Compound  Space group  System  Theory  Result
triclinic CuWO4  -  neutral vacancy on the O sublattice (V_O)  r2SCAN meta-GGA  change in total cell magnetization due to one vacancy 0.21 Bohr magnetons
orthorhombic BaSi4O9  Ama2  -  HSE06 hybrid DFT  volume 15 Å^3/atom
tetragonal MoCrB2  I41md  H in an interstitial position (H_i)  DFT-LDA  binding energy Eb of one inserted H atom -0.69 eV; change in cell volume induced by one extra hydrogen atom 2.4 Å³; change in the cell's net magnetic moment due to a single hydrogen interstitial 0.00 Bohr magnetons
monoclinic CsSc9Hf5S24  P2/m  (001)-oriented surface  r2SCAN+rVV10  E_vac − E_VBM 5.0 eV